Simulation summary

reaction N2H4* + Br* → NH2NH* + HBr* on Mo(110) precovered with 5.3 Br per nm², A = 1.12 nm²; r²SCAN+rVV10//rev-vdW-DF2 (remark: the same calculation in rev-vdW-DF2 missed its lab check on clean surfaces' barriers; the layer rearranges into a higher form than its reference, and a lower one may exist; the clean surface's value is doubtful); ΔΔE_TS (covered − clean, each vs. gas phase) 0.89 eV
reaction Ru(C2H5)Cp(CO)2* + O* → Ru(cyclo[CCHCHCHCH])(C2H5)(CO)2* + OH* on Ru(0001) precovered with 5.0 O per nm², A = 1.59 nm²; r²SCAN+rVV10//rev-vdW-DF2 (remark: the same calculation in rev-vdW-DF2 missed its lab check on clean surfaces' barriers; the clean surface's cell may differ in width); ΔΔE_TS (covered − clean, each vs. gas phase) 1.02 eV
RhCl(CO)2* dissociation into RhCl(CO)* and CO* on Cl-precovered Rh(111) (6.0 Cl/nm²), A = 1.01 nm²; RPBE//rev-vdW-DF2; ΔΔE_TS (covered − clean, each vs. gas phase) 1.71 eV
reaction MoF* → Mo* + F* on Si-terminated tetragonal MoSi2(112) precovered with 12.1 F per nm², A = 1.24 nm²; optB88-vdW//rev-vdW-DF2 (remark: the same calculation in rev-vdW-DF2 missed its lab check on clean surfaces' barriers; the barrier may be too high, as the path starts above the reactants' lowest state; the surface itself rearranges; the layer rearranges into a higher form than its reference, and a lower one may exist; may include a further rebuilding of the surface); ΔΔE_TS (covered − clean, each vs. gas phase) 2.72 eV
elementary step *HCHO → *HCO + *H on Ir(111) in the presence of 1.9 adsorbed MeCp per nm², A = 1.61 nm²; rev-vdW-DF2 (remark: this method missed its lab check on clean surfaces' barriers; the saddle is mainly another motion than the bond's breaking; the clean surface's cell may differ in width; the clean surface's value is doubtful); ΔΔE_TS (covered − clean, each vs. gas phase) 0.04 eV